Simulation summary

Within r²SCAN+rVV10, an O atom (in Cl3H2HfO3Ti; bonded to H, Hf and Ti) of the adsorbed product of the step Hf-O-H* + TiCl4 → Hf-O-TiCl3* + HCl (earlier: HfCl4 binds at O-H and loses Cl as HCl, then H2O replaces the grafted group's Cl with OH, releasing HCl (three times)) on hydroxylated α-cristobalite SiO2(101) (single silanols, 4.9 OH/nm²) (at a coverage of 0.61/nm²) (remark: the product may have lower forms) is found to have a r(O-H) of 0.96 Å, a r(O-Hf) of 2.04 Å, a r(O-Ti) of 2.15 Å and a height h above the top non-H atom of the adsorbate-free slab of 2.5 Å.